DFT results

Calculations on the aqueous conversion of [NbOF(OH)2(H2O)2] (distorted octahedral, singlet) to [NbOF(OH)2(H2O)] (trigonal bipyramidal, singlet) (balanced by liquid water) with ωB97M-V/SMD//B3LYP-D4 with no outer waters (remark: not checked against measurements) yield a standard Gibbs energy change at 25 °C of 16.0 kJ/mol.